VSr2GeO6 (space group Fm-3m); DFT (r2SCAN); DOS near EF (about ±0.2 eV) 0.440 states/eV per atom; spin polarization near the Fermi level 100 %; largest atomic spin magnetic moment 1.054 μ_B
GaGeTe3 (space group P-31m); vdW-DF2; DOS near EF (about ±0.2 eV) 0.134 states/eV per atom
SrMgZrVO6 (space group F-43m); DFT (PBEsol); DOS near EF (about ±0.2 eV) 0.281 states/eV per atom; spin polarization near the Fermi level 81.41 %; largest atomic spin magnetic moment 0.665 μ_B
Pb3Ag7 (space group C2/m), P = 7.5 GPa; DFT (PBEsol); DOS near EF (about ±0.2 eV) 0.290 states/eV per atom
CuNi2Se6 (space group C2/m), +1% [010] uniaxial strain; HSE12; DOS near EF (about ±0.2 eV) 0.398 states/eV per atom
Zr4SiN5 (space group R-3m), P = 4 GPa; DFT (r2SCAN); DOS near EF (about ±0.2 eV) 0.332 states/eV per atom
InLa2O2 (space group I4/mmm), under biaxial strain of +1.6% in the (001) plane, other dimensions fixed; hybrid DFT (HSE06); DOS near EF (about ±0.2 eV) 0.548 states/eV per atom; ΔE vs. the undeformed cell 5.386 meV/atom; mean biaxial stress (tension positive) 2.085 GPa
Sc3CP (space group Cmcm); DFT-LDA; DOS near EF (about ±0.2 eV) 0.867 states/eV per atom
MoTaAsP (space group Imm2), under uniaxial strain of +1.5% in the [100] direction, other dimensions fixed; DFT (r2SCAN); DOS near EF (about ±0.2 eV) 0.362 states/eV per atom; mean carrier speed at the Fermi energy 5.007 10⁵ m/s; ΔE vs. the undeformed cell 3.923 meV/atom; σ (uniaxial, tension positive) 5.312 GPa
Ga2Mn2Y2B (space group C2/m); SOGGA; DOS near EF (about ±0.2 eV) 0.630 states/eV per atom
AlFe7 (space group Fm-3m); OFR2; DOS near EF (about ±0.2 eV) 0.841 states/eV per atom; spin polarization near the Fermi level -53.10 %; largest atomic spin magnetic moment 2.579 μ_B
Sn2AlCo2 (space group P-3m1); DFT (r2SCAN); DOS near EF (about ±0.2 eV) 0.333 states/eV per atom; modulus of rigidity (Hill average) 72.89 GPa; modulus of elasticity (Hill average) 186.3 GPa; stiffness matrix element C11 224.6 GPa; stiffness matrix element C12 91.83 GPa; stiffness matrix element C13 94.22 GPa
Sr2Ir (space group C2/m); DFT (PBEsol); DOS near EF (about ±0.2 eV) 0.561 states/eV per atom; E − E(Fm-3m) -73.49 meV/atom; modulus of rigidity (Hill average) 14.99 GPa; modulus of elasticity (Hill average) 38.86 GPa; ν_VRH 0.296; longitudinal wave velocity of the polycrystalline aggregate 2.780 km s⁻¹
InSe2 (space group P-3m1); hybrid DFT (HSE06); DOS near EF (about ±0.2 eV) 0.514 states/eV per atom; mean carrier speed at the Fermi energy 6.994 10⁵ m/s
La3RuGa (space group Fmmm), +4.5% shear strain between [001] and [100]; vdW-DF; DOS near EF (about ±0.2 eV) 0.769 states/eV per atom
Sc3Rh2Pt (space group P4/mmm), -3% biaxial strain in the (001) plane, other dimensions held; DFT-LDA (remark: doubtful: the k-mesh, or the interpolation on it, may be too coarse); DOS near EF (about ±0.2 eV) 0.440 states/eV per atom; ΔE vs. the undeformed cell 36.49 meV/atom; mean biaxial stress (tension positive) -12.46 GPa
PbGe9 (space group I-4m2); optPBE-vdW; DOS near EF (about ±0.2 eV) 0.081 states/eV per atom
Zn2Pd3NiCa4 (space group C2); hybrid DFT (HSE06); DOS near EF (about ±0.2 eV) 0.338 states/eV per atom
Sr5CaCd4 (space group P4/mmm), +2% biaxial strain in the (001) plane; mBEEF; DOS near EF (about ±0.2 eV) 0.819 states/eV per atom
ordered InP0.2Sb0.8 (space group Cmmm); DFT-LDA; DOS near EF (about ±0.2 eV) 0.506 states/eV per atom
LuInSn2 (space group P4/nmm), +4.5% shear strain between [110] and [001]; DFT (PBEsol); DOS near EF (about ±0.2 eV) 0.452 states/eV per atom; ΔE vs. the undeformed cell 3.405 meV/atom; shear stress 0.863 GPa
BaZnPb2 (space group I4/mmm), +1.5% uniaxial strain along [110]; hybrid DFT (HSE06); DOS near EF (about ±0.2 eV) 0.441 states/eV per atom
D019 Ir3Mo, +3% [1-100] uniaxial strain; DFT (PBEsol); DOS near EF (about ±0.2 eV) 0.612 states/eV per atom; ΔE vs. the undeformed cell 20.22 meV/atom; σ (uniaxial, tension positive) 15.04 GPa
BiAu (space group Cmmm), in the unit cell of AuIn; DFT-LDA; DOS near EF (about ±0.2 eV) 0.381 states/eV per atom; mean carrier speed at the Fermi energy 12.02 10⁵ m/s
CaNi3Si2 (space group P6/mmm), -1% biaxial strain in the (10-10) plane; OFR2; DOS near EF (about ±0.2 eV) 0.614 states/eV per atom
Bi2CdSn2 (space group I4/mmm); DFT (r2SCAN); DOS near EF (about ±0.2 eV) 0.506 states/eV per atom
CrCl6 (space group P-31m); rev-vdW-DF2; DOS near EF (about ±0.2 eV) 0.778 states/eV per atom; largest atomic spin magnetic moment 0.950 μ_B
TaIrCo4 (space group F-43m), -0.75% biaxial strain in the (001) plane; hybrid DFT (HSE06); DOS near EF (about ±0.2 eV) 0.365 states/eV per atom; spin polarization near the Fermi level -73.56 %; largest atomic spin magnetic moment 2.098 μ_B
Ti2SiGe (space group Pmmm); DFT-LDA; DOS near EF (about ±0.2 eV) 0.573 states/eV per atom; mean carrier speed at the Fermi energy 3.832 10⁵ m/s
Fe2LaSi (space group P6_3/mmc); hybrid DFT (HSE06) (remark: doubtful: the cell isn't fully relaxed); DOS near EF (about ±0.2 eV) 0.224 states/eV per atom; spin polarization near the Fermi level 66.55 %; modulus of rigidity (Hill average) 36.25 GPa; modulus of elasticity (Hill average) 93.59 GPa; stiffness matrix element C11 194.8 GPa; stiffness matrix element C12 78.07 GPa
B19 RhMo, under uniaxial strain of +2.4% in the [100] direction, other dimensions fixed; LAK; DOS near EF (about ±0.2 eV) 0.786 states/eV per atom; mean carrier speed at the Fermi energy 5.275 10⁵ m/s
WC-type ZrTe, -3% [1-100] uniaxial strain; DFT (PBEsol); DOS near EF (about ±0.2 eV) 0.137 states/eV per atom; ΔE vs. the undeformed cell 6.758 meV/atom; σ (uniaxial, tension positive) -3.226 GPa